DFT results

r2SCAN run on tetragonal lanthanum technetium germanide (LaTc2Ge2) (I4/mmm, no. 139) (remark: the crystal is unstable) finished: energy released on reaction with solid magnesium = 0.80 eV per Mg atom
r2SCAN+rVV10 run on ScAlN2(110) [wurtzite (10-10)]/germanium(110) junction finished: ideal work of separation (W_sep) = 1.47 J m-2, minimum interfacial distance = 1.95 Å, interface dipole (ID) = -1.86 eV
r2SCAN+rVV10 with HSE06 band edges run on R-3c In5Cl9(10-11) on P63/mmc MoTe2(0001) finished: E_v(In5Cl9) - E_v(MoTe2) = -2.00 eV, E_c(In5Cl9) - E_c(MoTe2) = 0.470 eV
HSE06 + spin-orbit coupling run on In0.0625Ga0.9375Sb/In0.125Ga0.875Sb on a (001) GaSb substrate finished: E_c(In0.125Ga0.875Sb) - E_c(In0.0625Ga0.9375Sb) = -0.0197 eV, E_v(In0.0625Ga0.9375Sb) - E_v(In0.125Ga0.875Sb) = -0.0267 eV, computed band gap E_g of In0.0625Ga0.9375Sb = 0.499 eV, computed band gap E_g of In0.125Ga0.875Sb = 0.453 eV